Calculated properties

AlCo₃Si₅ (space group C2/c, #15) by DFT (PBEsol) -> incompressibility 180 GPa
SnInPt₄Ba₂ (space group P-3m1, #164) by DFT (PBEsol) -> incompressibility 64 GPa
ZnCd₄STe₄ (space group Cm, #8), neutral Te vacancy defect (site 2 of 4), cell size N_atoms = 30 by mBJ -> computed largest gap near E_F 1.910 eV, computed HOMO-LUMO gap 1.910 eV
Hf4O (space group Fdd2) by DFT (PBEsol) -> incompressibility 147 GPa
Ga₂PtY₂(010) (space group C2/m, #12), 4.3 Å slab by HSE06 hybrid DFT -> computed band gap 0.00 eV
PdNb₂(101) (space group I4/mcm, #140), 7.9 Å slab by BEEF-vdW -> electron work function 4.33 eV
A15 IrV₃, Pb-for-vanadium substitution, 1 out of 24 by DFT (PBEsol) -> density of electronic states g(E) within roughly 0.4 eV on either side of the Fermi level 0.834 states/eV per atom
MoMg₃N₄(100) (space group C2/m, #12), 9.0 Å slab by AM05 (remark: doubtful: it includes the strain energy of another functional's geometry) -> E_surf 0.66 J/m2
9R-RuBaO₃, Y-for-Ba substitution (site 2 of 2), 1 out of 6 by SOGGA -> density of electronic states g(E) within roughly 0.4 eV on either side of the Fermi level 0.579 states/eV per atom
Sn₃GaSc₂, (001)-oriented slab, ≈8-Å-thick layer with the outermost Sn substituted by Zn, indices in the ordered crystal's lattice basis by HISS+SOC -> electron work function 3.19 eV
RuNi4 (space group Immm), (001) surface, 6.2 Å film by DFT (PBEsol) -> electron work function 4.26 eV
La₆CN₂O₃ (space group C2/m, #12), neutral La vacancy defect (next to 3 N and 3 O), cell size N_atoms = 36 by HSE06 hybrid DFT -> density of electronic states g(E) within roughly 0.4 eV on either side of the Fermi level 0.161 states/eV per atom
Ni₂PtFe₃(100) (space group Cmmm, #65), 5.4 Å slab by DFT (PBEsol) -> electron work function 4.89 eV
GaInPdBa (space group R3m, #160) by SevenNet-l3i5 (machine-learned potential) -> wavenumber of the lowest-lying optical phonon at the Brillouin zone centre (negative if imaginary) 60.82 1/cm
SnGeSi₁₀ (space group Pmm2, #25) by HISS -> computed largest gap near E_F 1.037 eV, computed HOMO-LUMO gap 1.037 eV
Cd₂Ba₂P₂BrCl (space group Pm, #6) by DFT-LDA -> computed band gap 1.17 eV
Mg3La2Co2 (space group C2/m) by r2SCAN meta-GGA -> magnetic moment per atom 0.23 μB/atom
Sc₄As₃Se (space group Pm-3m, #221) by AM05 (remark: doubtful: it includes the strain energy of another functional's geometry) -> E_f -1.54 eV atom⁻¹
Mo₃V (space group Fm-3m, #225) by HISS -> density of electronic states g(E) within roughly 0.4 eV on either side of the Fermi level 0.389 states/eV per atom
TaInNi₂O₆ (space group R3, #146), Se-for-O substitution (site 1 of 2), 1 out of 24 by HSE06 hybrid DFT -> lattice constant a 5.275 angstrom, unit-cell parameter c 14.31 angstrom, average distance from the dopant site to its 4 nearest neighbors 2.377 angstrom, lattice volume change on a per-atom basis 3.873 %
GaCuV₂(010) (space group P2₁/m, #11), 6.2 Å slab by DFT-LDA (remark: doubtful: it includes the strain energy of another functional's geometry) -> E_surf 2.29 J/m2
Ga₂CoMg(010) (space group P2₁/c, #14), 3.6 Å slab by r2SCAN meta-GGA -> E_surf 1.27 J/m2
Sc5Ru4Ga (space group P4/mmm), Cd substituting for Ga, 1 in 4 by r2SCAN-L -> density of electronic states g(E) within roughly 0.4 eV on either side of the Fermi level 0.683 states/eV per atom
AlIn₂As₂Sb(100) (space group I-4m2, #119), 4.3 Å slab by r2SCAN+SOC -> computed band gap 1.38 eV
MoTi₄(101) (space group I4/m, #87), 8.7 Å slab by EAM (force field) -> E_surf 1.70 J/m2
orthorhombic YLaO₃(001), 5.8 Å slab by HSE06 hybrid DFT -> VBM depth below vacuum 6.07 eV
Ir₄La₃P₄ (space group Immm, #71), neutral native La interstitial, 33-site supercell, all Δμ = 0 relative to the elemental phases by DFT (PBEsol) -> formation energy 4.37 eV
Ni₃PtCa₂ (space group R-3m, #166), Ba-for-Ca substitution, 1 out of 8 by r2SCAN meta-GGA -> density of electronic states g(E) within roughly 0.4 eV on either side of the Fermi level 0.725 states/eV per atom
Sc₆Mg₂CO (space group Fm-3m, #225), Cd-for-Mg substitution, 1 out of 6 by r2SCAN meta-GGA -> ΔE_sub -0.95 eV
ScAg8Zn2 (space group C2/m), (110) surface, 7.9 Å film by r2SCAN meta-GGA -> ⟨d_NN⟩ 2.739 angstrom, extent of the slab's atomic coordinates along the surface normal 7.222 angstrom, shortest interatomic contact 2.703 angstrom
Sr₃Al₃Ge₂NbO₁₄ (space group P321, #150) by r2SCAN meta-GGA -> lattice constant a 8.328 angstrom, unit-cell parameter c 5.047 angstrom, volumetric mass density 4.414 g cm⁻³, ⟨d_NN⟩ 1.866 angstrom, average distance from Ge to its 4 nearest neighbors 1.756 angstrom
NbRb₃SeSTe₂ (space group Cm, #8) by DFT-LDA -> direction-averaged hole mass m_h (harmonic mean) 0.848 m0, formation energy referenced to the Fmm2 phases of Rb₃NbSe₂Te₂ and Rb₃NbS₂Te₂ -0.969 meV/atom